compound  space group  system  method  remark  result
ZnInAlO<sub>4</sub>  R3m, no. 160  In<sub>Al</sub> (q = 0), 49-atom cell, from the pure elements  PBEsol  doubtful: it includes the strain energy of another functional's geometry  energy of formation 3.62 eV
ordered Cd<sub>0.5</sub>Zn<sub>0.5</sub>Se  R3m, no. 160  (11-20) slab, 12.6 Å film  HSE06@PBE  -  valence band maximum below the vacuum level 6.29 eV